DFT results

crystal; case; functional; remark; result
amorphous Ta2O5 film surface with an areal OH density of 4.7/nm²; RuO4 adsorbed, lateral cell area: 1.27 nm²; r²SCAN+rVV10; "not checked against measurements; one patch of a glass that a learned potential made; the slab has a lower form"; energy of molecular adsorption, with negative values meaning bound -0.76 eV
AlClI2 adsorbed on Al/Rh-terminated RhAl(110); -; rev-vdW-DF2; "this method missed its lab check on binding energies; a pose with a barely broken bond is lower; some starts fell apart, so it may be short-lived"; "Gibbs adsorption energy within the harmonic approximation at 200 °C and 10 Pa -1.23 eV; Gibbs adsorption energy within the harmonic approximation at 300 °C and 10 Pa -0.96 eV; Gibbs adsorption energy within the harmonic approximation at 400 °C and 10 Pa -0.70 eV"
clean Ru(0001); "MoCl5 adsorbed on a full inhibitor layer of pyridine (bound by pyridine → pyridine*; 2.5 per nm²), less one molecule per cell,, lateral cell area: 1.57 nm²"; rev-vdW-DF2//r²SCAN+rVV10; not checked against measurements; energy of molecular adsorption, with negative values meaning bound -5.21 eV
gas-phase dissociation BCl3(NCMe) → BCl3 + MeCN; NCMe: acetonitrile; r²SCAN-D4//ωB97X-D3(BJ); not checked against measurements; BDE(0 K) 0.35 eV
Si(100)-(2×1):Cl with one Cl on each dimer atom; "etch step (*Si)GeCl3 + Cl2(g) → *SiCl + GeCl4(g) (Cl2 breaking the last Ge-Si back bond; once the site has reacted with 2 Cl2; Ge in place of the reacting Si atom), lateral cell area of 1.18 nm²"; HSE06-D3(BJ)//r²SCAN+rVV10; "not checked against measurements; includes the strain of a crowded layer"; E_rxn, isolated reactants to isolated products -3.54 eV
gas-phase reaction Si(CH3)3(N(CH3)2) + Si(OH)3(Si(OH)3) → Si(CH3)3(Si(OH)3) + Si(OH)3(N(CH3)2); "second reactant: a molecular model of an oxygen vacancy, which is an Si-Si bond; surface modeled: silica"; ωB97M-V//ωB97X-D3(BJ); not checked against measurements; "Δ_rH(298 K) -17.1 kJ mol⁻¹; molar Gibbs energy change on reaction at 100 °C and a pressure of 1 bar -24.3 kJ mol⁻¹; molar Gibbs energy change on reaction at 200 °C and a pressure of 1 bar -26.0 kJ mol⁻¹; molar Gibbs energy change on reaction at 300 °C and a pressure of 1 bar -27.7 kJ mol⁻¹; molar Gibbs energy change on reaction at 400 °C and a pressure of 1 bar -29.4 kJ mol⁻¹"
oxygen vacancy (V_O) close to the interface between amorphous SiO2 and amorphous InGaZnO4; at a depth of 4.1 Å in amorphous SiO2 from interface 1, 2-fold coordinated by Si; TASK; "one site in one model; not converged with the cell's size; the same calculation in HSE06 missed its lab check"; effective correlation energy U_eff at charge state +1 -0.66 eV
(100)-oriented germanium with a bare surface of tilted dimers in p(2×2) periodicity; etch step Br2(g) → 2 Br (each on 1 Ge) (Br2 breaking its Br-Br bond), periodic slab with a lateral area of 1.28 nm²; r²SCAN+rVV10; -; change Δp in the outward component of the cell's electric dipole moment from the starting surface to the final state with products adsorbed -0.37 e Å
a-InGaZnO4 model prepared by cooling at 270 K/ps; "O atom (of a hydroxyl; neighbours Ga at 1.87 Å (which has 4 O), In at 2.26 Å (6 O); H at 0.983 Å; 0.98 Å from the defect) at interstitial H (charge +1; as a hydroxyl; nearest metals Ga at 2.4 Å, Ga at 2.6 Å, In at 2.7 Å, In at 2.8 Å and Ga at 2.9 Å)"; LAK ΔSCF on r²SCAN geometries; "a learned potential made the glass; without the cell's charged background, about 0.2 eV higher per unit of positive charge"; XPS chemical shift ΔE_b of the O 1s level relative to its mean in the defect-free film 2.13 eV
hydroxylated wurtzite ZnO(0001) carrying 5.6 μ-OH per nm², after 1.8 HCl per nm² were adsorbed; lateral cell area of 1.08 nm²; r²SCAN+rVV10; "a rebuilt layer, which a real surface needn't reach; the polar slab has an unscreened field"; vacuum potential energy step change from the unmodified surface, relative to the deep-slab potential 1.45 eV
SiMe3F adsorbed on Si0.5Ge0.5(100)-(2×1), with one H on each dimer atom; non-dissociative adsorption, θ = 0.82 nm⁻²; r²SCAN+rVV10; one random arrangement of the alloy; "surface deformation energy 0.01 eV; distortion energy of the adsorbate, E_dist,ads 0.01 eV; interaction energy of adsorbate and substrate frozen in their adsorbed geometries -0.36 eV; E_c^nl contribution to E_ads -0.26 eV"
gas-phase electron-impact dissociative ionization e + TaHCl → TaH⁺ + Cl + 2e; -; B2GP-PLYP-D3(BJ)//ωB97X-D3(BJ); "not checked against measurements; a ground state's spin is unsure"; thermochemical onset at 0 K 12.04 eV
Ge-for-Mo substitution in a freestanding 2H-phase MoS2 monolayer; -; HSE06; such values missed their lab check; "double acceptor level (2−/−) above E_v 2.04 eV; double acceptor level (2−/−) below E_c 0.18 eV; CTL (-1/-2) w.r.t. vacuum -4.34 eV"
isolated neutral Rh–La atom pair; lowest state found, impact parameter b = 0, vs. E_cm; scalar-relativistic Hartree-Fock; not checked against measurements; "turning-point distance for a collision energy of 1000 eV 0.721 angstrom; turning-point distance for a collision energy of 3000 eV 0.523 angstrom"
amorphous Si2N2O surface model with NH2, OH and NH groups at respective areal densities of 1.7, 3.4 and 3.4 nm⁻²; tetrakis(dimethylamido)hafnium adsorbed, lateral cell area: 1.18 nm²; transition-state theory on rev-vdW-DF2//r²SCAN+rVV10; "not checked against measurements; crowded by its periodic images; one patch of a glass that a learned potential made; the adsorbed molecule has a nearly broken bond; the slab has a lower form"; log10(k_des/s⁻¹) for molecular desorption at 150 °C 12.9
peroxide O-O bond arising from self-trapping of holes (net charge +2) in amorphous In-Ga-Zn-O with [In]:[Ga]:[Zn] = 1:1:2; within a few Å of a VBM O site, initial bonds: O–Zn 1.83 Å, O–Zn 1.91 Å, O–Zn 1.92 Å; DD-PBE0; "a learned potential made the glass; not checked against measurements, and a related check on crystals missed; a single hole may be bound too weakly; one site in one model"; U_eff 0.10 eV
Al2O3/As-terminated In0.5Ga0.5As(001); "As atom (bonded to 2 Ga at 2.48 Å and 2 In at 2.63 to 2.70 Å; 3.6 Å from the defect's centre; 4.0 Å into the In0.5Ga0.5As from the interface) at O on As's site with added H (charge 0; 4.4 Å into the In0.5Ga0.5As from the interface) in a stack"; HSE06 ΔSCF; "atoms' shifts narrowly missed their lab check; one small model of the interface; the alloy is an ordered stand-in"; As 3d binding energy shift referenced to the average in the interior of defect-free In0.5Ga0.5As 0.01 eV
a-GaZnO (Ga:Zn = 1:1); "O atom (bonded to 2 Ga and 1 Zn; 2.89 Å from the defect) at interstitial H (charge -1; as a hydroxyl; nearest metals Ga at 2.2 Å, Ga at 2.4 Å, Zn at 2.4 Å, Zn at 2.6 Å and Zn at 2.7 Å)"; HSE06 on r²SCAN geometries; "such values missed their lab check; a learned potential made the glass; metals trap two of the electrons, and in HSE06 such forms are almost never as stable as charge +1; includes a lasting rearrangement of the glass"; ¹⁷O QCC (C_Q) 6.48 MHz
gas-phase reaction GaH2(vinyl) → GaH + C2H4; -; transition-state theory on ωB97M(2)//PBE0-D3(BJ); not checked against measurements; "log10 k∞ (s⁻¹) at 200 °C -15.9; log10 k∞ (s⁻¹) at 300 °C -10.8; log10 k∞ (s⁻¹) at 400 °C -7.2"
bare NiSi(010), in the setting Pnma, whose b is the shortest axis; "Br atom (bonded to Si of the surface; one of 2 alike) of reacted Br2 (split into 2 × Br (on Si)), coverage 0.89 per nm²"; r²SCAN ΔSCF on r²SCAN+rVV10 geometries; "not checked against measurements; the thin slab distorts; the surface is metastable, as it has a lower form; other products may be lower"; "Br 3d5/2 core-level shift (CLS) in binding energy from Br bonded to Br in the free Br2 molecule, after addition of the adsorbate-free work function -3.96 eV; initial-state part of the Br 3d5/2 XPS chemical shift relative to bromine bonded to one neighboring bromine in Br2 vapor (work function of the surface before adsorption added) -1.16 eV; final-state relaxation contribution to the Br 3d5/2 chemical shift referenced to Br bonded to Br in the free Br2 molecule with the pre-adsorption surface work function added -2.80 eV"
OH-terminated a-SiO2, 4.1 OH/nm²; "etch step (*O)SiF3 + H2O(g) → *OH + SiF3(OH)(g) (H2O breaking the last Si-O back bond; once the site has reacted with 2 HF), initial bond lengths at one Si site: Si–F 1.57, 1.57, 1.57 Å, Si–O 1.59 Å, cell area 1.45 nm²"; HSE06-D3(BJ)//r²SCAN+rVV10; "r2SCAN+rVV10 missed its lab check on barriers; one patch of a glass that a learned potential made; one site of one small amorphous model; the surface is metastable, as it has a lower form"; "activation barrier relative to the adsorbed state 1.54 eV; energy of the transition state relative to the isolated reactants 0.71 eV; reverse barrier from the adsorbed products 1.08 eV"
isolated neutral Ar–Pt atom pair; lowest unrestricted SCF solution located; scalar-relativistic r²SCAN; -; "⟨S**2⟩ at r = 2.2 Å 0.00; ⟨S**2⟩ at r = 2.4 Å 2.00; ⟨S**2⟩ at r = 2.6 Å 2.00; ⟨S**2⟩ at r = 2.8 Å 2.00"
wurtzite AlN with Y on 16.7% of the cation sites; (0001) film at +1% biaxial strain, one quasi-random Al40Y8N48 cell; HSE06 on r²SCAN+rVV10 geometries; this method missed its lab check; calculated electronic band gap (counting any defect levels) 4.6 eV
isomerization of the cyclic adsorbate cyclo[CCCCHCHCH]* to ring-opened CCHCHCHCC* on Ir(211); -; r²SCAN+rVV10//rev-vdW-DF2; the same calculation in rev-vdW-DF2 missed its lab check; barrier height from the adsorbed reactant to the transition state 0.92 eV